Measurements on TiO2 (phase not stated) find an electron affinity of 4.1 eV. When a brookite TiO2(010) slab (4.6 Å film) is calculated with DFT (PBE), the conduction band minimum below the vacuum level is 4.77 eV.

We ran DFT (PBE) on Nb6PtAu [Pm-3] and found that its ΔHf is -0.27 eV atom⁻¹.

Measurements on WN (phase not stated) find a work function of 5 eV. When a δ-WN(11-20) slab (7.2 Å film) is calculated with DFT (PBE), the work function is 4.48 eV.

We ran DFT-LDA on the (100) surface of PdNiSi2 [Pmn21] (11.9 Å film) (remark: doubtful: it includes the strain energy of another functional's geometry) and found that its surface formation energy is 1.78 J/m2.

When a neutral gallium vacancy (VGa) (site 2 of 2) in InGa2Al3N6 [Cm] (36-atom cell) is calculated with PBE+D3(BJ), the calculated max. energy gap near EF is 1.303 eV and the calculated HOMO-LUMO energy gap ΔEHL is 0.000 eV.

We ran MS2 on Cu2ZnSnSe2S2 [P1] (remark: doubtful: it includes the strain energy of another functional's geometry) and found that its ΔHf is -0.38 eV atom⁻¹.

When a neutral magnesium-on-tin antisite (MgSn) (site 1 of 3) in MgSnO2 [Pm] (24-atom cell, from the pure elements) is calculated with r2SCAN+D3(BJ), the formation enthalpy is -2.21 eV.

We ran DFT (PBEsol) on Li3AgCl3Br [I4mm] and found that its electron effective mass is 0.38 m_e.

We ran optB88-vdW on Na2TaNbO6 [C2] and found that its ΔHf is -2.82 eV atom⁻¹.

In experiments on Si3N4 (phase not stated), the mean surface energy is 1.8 J/m² (powder, clean, not oxidised). When a β-Si3N4(0001) slab (4.4 Å film) is calculated with DFT (PBEsol), the surface formation energy is 3.04 J/m2.

We ran DFT (r2SCAN) on RuCoAl2 [R-3m] and found that its ΔHf is -0.66 eV atom⁻¹.

We ran DFT (r2SCAN) on the (11-20) surface of In2PAs [R3m] (8.6 Å film) and found that its conduction band minimum below the vacuum level is 4.01 eV.

We ran hybrid DFT (HSE06) on a neutral selenium vacancy (VSe) in a sheet of MoSe2 (36-atom cell) (remark: doubtful) and found that its E_vac − E_VBM is 5.82 eV.

We ran SevenNet-0 (machine-learned potential) on a monoclinic TiO(010) slab (4.1 Å film) and found that its surface formation energy is 0.68 J/m2.

We ran PET-OMat-S (machine-learned potential) on a MgZrRuIn(110) slab [P4mm] (9.3 Å film) and found that its surface formation energy is 1.27 J/m2.

We ran PET-OMAD-S (machine-learned potential) on Pt6Si2Ge [P-6] and found that its Debye temperature from elastic wave velocities is 231.6 K.

We ran DFT (PBEsol) on a tetragonal BaFe2As2(100) slab [I4/mmm] (5.9 Å film) and found that its mean distance to the closest neighbouring atom is 2.464 Å, its height difference between the highest and lowest nuclei in the film is 4.387 Å and its shortest interatomic distance is 2.246 Å.

We ran PBE+D4 on zinc replacing mercury (ZnHg) in cinnabar HgTe (1 in 12) (remark: doubtful: it includes the strain energy of another functional's geometry) and found that its substitution energy is -0.37 eV.

When antimony replacing silicon (SbSi) in Cs2SiF6 [Fm-3m] (1 in 4) is calculated with DFT (r2SCAN), the calculated max. energy gap near EF is 3.891 eV and the calculated HOMO-LUMO energy gap ΔEHL is 0.749 eV.

We ran DFT (PBE) on a TiGeSi(100) slab [Fdd2] (3.7 Å film) and found that its mean distance to the closest neighbouring atom is 2.506 Å, its height difference between the highest and lowest nuclei in the film is 2.883 Å and its shortest interatomic distance is 2.473 Å.

We ran SevenNet-0 (machine-learned potential) on FePd [P6_3/mmc] and found that its minimum optical phonon frequency ω_min at the Γ point (imaginary modes negative) is 56.10 cm-1.

When Al2In2P2AsSb [Pmm2] is calculated with PET-OMat-S (machine-learned potential), the bulk modulus is 58 GPa.

When Mg2Cd2ZnHgTe6 [C2] is calculated with DFT-LDA, the bulk modulus is 45 GPa.

When a Ni2AsI(11-20) slab [P-6m2] (7.5 Å film) is calculated with DFT-LDA, the work function is 4.42 eV.